r2SCAN+D4 gives AlB7N4P4 in Cm (remark: doubtful: it includes the strain energy of another functional's geometry) a ΔH_f of -0.44 eV per atom. DFT (PBEsol) predicts that the (010) surface of Ti3MoCo2Si3 in Amm2 (10.7 Å film) has a surface energy σ of 2.85 J m⁻². DFT (PBEsol) gives the (001) surface plane of plutonium monosilicide in Pnma (d_slab = 8.4 Å) a work function φ of 3.60 eV. DFT (PBEsol) gives FrCsH2O2 in Cm a G_Hill of 11.01 GPa, a VRH Young's modulus of 28.54 GPa, an excess enthalpy over a mechanical mixture of Cmc21 FrHO and Cmc21 CsHO of 1.200 meV per atom, a ν_H of 0.296, a longitudinal wave speed c_L in a polycrystal of 2.526 km/s and a shear sound speed (polycrystalline) of 1.360 km/s. HSE12s gives Ge_Sb in a sheet of BiSbSeTe2 (sublattice concentration 1/7) (remark: doubtful) an ionization energy of 5.55 eV. DD-r2SCANH predicts that V_Zn (q = 0) (site 2 of 3) in Zn6S5Se in P31m (supercell size: 36 atoms) has a computed maximum bandgap in the neighbourhood of the Fermi energy of 2.723 eV, a computed energy gap between occupied and unoccupied states of 0.000 eV, a total spin moment m_s of the cell of 2 Bohr magnetons and a largest local spin magnetic moment μ_spin of 0.452 Bohr magnetons. N12-SX predicts that the (001) surface plane of SrLa2SnO6 in P21/c (d_slab = 9.0 Å) has an ionization energy of 5.77 eV. HSE06 hybrid DFT gives a (100)-oriented slab of LaPtAuAl2 (film thickness ~9 Å, plane indexed on the ordered lattice, Cd replacing the outermost Al atoms) a mean density of states in a window of roughly ±0.2 eV centred on E_F of 0.503 states/eV per atom. r2SCAN meta-GGA predicts that BaCu2InSe3S in Cm has a mean density of states in a window of roughly ±0.4 eV centred on E_F of 0.328 states/eV per atom and an excess enthalpy over a mechanical mixture of I-42m BaCu2InS4 and I-42m BaCu2InSe4 of 4.131 meV per atom. BEEF-vdW predicts that the (110) surface plane of Rh8Cu in I4/mmm (d_slab = 5.6 Å) has a mean density of states in a window of roughly ±0.2 eV centred on E_F of 1.442 states/eV per atom. PET-OMAD-S (machine-learned potential) gives a neutral Au-on-Zn antisite in Ba4Au3Zn in Pmm2 (32-atom cell, from the pure elements) a defect formation energy of -1.04 eV. HSE06 hybrid DFT predicts that La2Ru3CoGa4 in P-4m2 has a mean density of states in a window of roughly ±0.4 eV centred on E_F of 0.416 states/eV per atom. SOGGA11 predicts that Ga substituting for Al (14-fold site) in IrCuAl2 in Cmme (1 in 24) has a mean density of states in a window of roughly ±0.4 eV centred on E_F of 0.093 states/eV per atom. r2SCAN meta-GGA gives a (101)-oriented slab of Zr2TiZn3 (around 12 Å thick, {310} surface in the parent cubic setting, substitutional Cd on the outermost Zn sites) a spin polarization around the Fermi energy of 6.91 % and a largest local spin magnetic moment μ_spin of 1.060 Bohr magnetons. r2SCAN meta-GGA gives the (101) surface of Mg5Au4Ge in P4/mmm (9.5 Å film) a surface energy σ of 1.06 J m⁻². DFT (PBEsol) gives the (001) surface plane of Tl2HgBr4 in C2/m (d_slab = 7.7 Å) a computed band gap E_g of 2.25 eV. DFT-LDA gives a (001)-oriented slab of VPd (around 12 angstroms thick, outermost palladium swapped out for cobalt) a mean density of states in a window of roughly ±0.2 eV centred on E_F of 1.239 states/eV per atom. HSE06 hybrid DFT gives Sc2Co2Zn in Immm a computed band gap E_g of 0.00 eV. HSE06 hybrid DFT predicts that W3Ta3Al2 in Pmm2 has a mean density of states in a window of roughly ±0.4 eV centred on E_F of 0.688 states/eV per atom and a maximum zone-centre phonon frequency ω_max of the modelled cell of 337.9 1/cm. mTASK gives the (100) surface of CsLiCl2 in P4/nmm (12.1 Å film) an ionization energy of 6.57 eV. DFT (PBEsol) predicts that Gd_Nb in A15 triniobium germanide (sublattice concentration 1/24) has a mean density of states in a window of roughly ±0.4 eV centred on E_F of 1.065 states/eV per atom, a spin polarization around the Fermi energy of 0.00 %, a total spin moment m_s of the cell of 7.585 Bohr magnetons and a largest local spin magnetic moment μ_spin of 6.885 Bohr magnetons. DFT (PBEsol) predicts that the (100) surface plane of TaV2Co5 in I4/mmm (d_slab = 5.4 Å) has a computed band gap E_g of 0.00 eV. DFT (PBEsol) gives CsKMnCl4Br2 in I-4m2 a ΔH_f of -1.43 eV per atom. rev-vdW-DF2 predicts that Bi5SbTe2S7 in Cm has a direction-averaged hole mass m_h (harmonic mean) of 0.260 m0 and an excess enthalpy over a mechanical mixture of Cm Bi5SbTe9 and Cm Bi5SbS9 of -6.688 meV per atom.